DFT results

compound	symmetry	system	theory	remark	result
tetragonal intermetallic TiAl3	I4/mmm, No. 139	vacancy-assisted potassium migration, substituting for Al, as a complex with a vacant Al site	optB86b-vdW on r2SCAN geometries	the same calculation in r2SCAN missed its lab check	activation energy of diffusion at a fixed vacancy concentration 0.71 eV
diamond(100)-(2×1), with one H on each dimer atom, after replacing 7.9 H per nm² by F	-	removal of one surface atom as CF2(g), surface unit cell of 1.01 nm²	RPBE//r2SCAN+rVV10	not checked against measurements; an upper bound	lowest removal energy found among the sites, with any ligands supplied by the surface 7.33 eV
a-SiO2 carrying 1.4 free OH nm⁻²	-	top Si atom (originally bonded to 4 O) carrying 2 tfac (the surface has 2 H on its O atoms; tfac = trifluoroacetylacetonate), surface unit cell of 1.45 nm²	r2SCAN+rVV10	a state may be metastable; another Si also takes a fifth neighbour, which the equation doesn't show; one patch of a glass that a learned potential made; the site is in a strained three-membered ring; the surface is metastable, as it has a lower form	Δz of the Si atom (positive outward) 1.04 Å; number of remaining Si–surface bonds 1
ligand redistribution CrO2Cl2(g) + SiH(CH3)3(g) → CrH(O)2Cl(g) + SiCl(CH3)3(g)	-	-	ωB97M-V//ωB97X-D3(BJ)	not checked against measurements	298 K activation enthalpy for the singlet channel measured from the separated-reactant asymptote 65.3 kJ mol⁻¹